DFT results

- α-cristobalite SiO₂(101) with a single-silanol density of 4.9 nm⁻², band of the Si-O stretch of OH bonded to Hf and Si (one mode per cell) at the reacting site after the step O-HfCl3* + MeNH2 → O-HfCl2(NHMe)* + HCl (earlier: HfCl4 binds at O-H and loses Cl as HCl), in-plane cell area of 1.6 nm²: r2SCAN+rVV10 (remark: such values missed their lab check in r2SCAN+rVV10; the product may have lower forms) ν̃_harm 836 cm⁻¹